When BiLa₂O₂ (space group I4/mmm, tetragonal) is calculated with v2-sregTM, the calculated band gap is 0.00 eV.

When L12 Co₃Ti (biaxially strained by -1.5% in the (001) plane) is calculated with MACE-MPA-0 (machine-learned potential), the lowest q = 0 optical phonon frequency ν_opt (minus sign if imaginary) is 157.8 1/cm.

We ran r²SCAN on Nb₂Pt₃ (space group I4/mmm, tetragonal) and found that its calculated band gap is 0.00 eV.

We ran r²SCAN+SOC on VSnO2 (space group R-3m) and found that its magnetic moment per atom is 0.50 μ_B/atom.

When La₃MgO (space group Pm3̄m, cubic) is calculated with PBEsol+SOC (remark: doubtful), the density of states within about 0.2 eV of the Fermi energy is 0.734 states/eV per atom.

We ran LDA on CoCuIn₃ (space group P3m1, trigonal) (+3% biaxial (112̄0) strain at constant perpendicular cell length) and found that its density of states within about 0.2 eV of the Fermi energy is 0.407 states/eV per atom.

When Ag₂Cu₃Sr (space group P6/mmm, hexagonal) is calculated with GGA-PBEsol, the B0 is 88 GPa.

We ran LDA (VWN) on Sc4HfTiIn6 (space group I4/mmm) (+2.25% biaxial strain in the (001) plane) and found that its density of states within about 0.4 eV of the Fermi energy is 0.937 states/eV per atom and its highest spin moment of any atom is 0.000 μB.

We ran HSE on Na₃PSe₄ (space group Pmn2₁, orthorhombic) and found that its calculated band gap is 2.94 eV.

When AgO₃Ta (space group C2/m, monoclinic) (biaxially strained by -0.8% in the (010) plane) is calculated with PET-OMAD-S (machine-learned potential), the strain-induced change in total energy is 1.022 meV atom⁻¹ and the mean in-plane normal stress in the tension-positive convention is -1.413 GPa.

When CaIn₂Si₂ (space group P3̄m1, trigonal) is calculated with PET-OMAD-S (machine-learned potential), the E_f is -0.16 eV atom⁻¹.

We ran MACE-MPA-0 (machine-learned potential) on CoFeSiTi (space group F4̄3m, cubic) (in the CrFeCoSi lattice) (remark: without LO-TO splitting) and found that its maximum zone-center phonon frequency (no LO-TO splitting) is 385 1/cm.

When Bi6WO12 (space group R-3) (+4.5% shear strain between [1-100] and [11-20]) is calculated with r²SCAN, the static dielectric constant ε0 is 51.8.

We ran r²SCAN on Au₂Cs₃P₂Rb (space group Pm, monoclinic) (biaxially strained by -1.5% in the (001) plane) (remark: without LO-TO splitting) and found that its maximum zone-center phonon frequency (no LO-TO splitting) is 300 1/cm.

When BIn₂OZr₄ (space group P3̄m1, trigonal) is calculated with r²SCAN, the room-temperature resistivity is 68.9 micro-ohm cm.

When AuGaSSe (space group C2, monoclinic) is calculated with r²SCAN, the E_f is -0.45 eV atom⁻¹.